Computed values

1. α-cristobalite SiO2(101) surface with 4.9 single silanol groups per nm², band of the Si-O stretch of OH bonded to Si (mixed with the motion of the slab's own bonds; the higher in wavenumber of 2 such; 2 modes per cell) at the reacting site after the step O-H* + SiMe2(NMe2)2 → O-SiMe(NMe2)2* + CH4, 1.6 nm² supercell: PBEsol (remark: not checked against measurements; the product may have lower forms; rough, from few k-points) infrared intensity (per cell, summed over both in-plane directions) 160 km/mol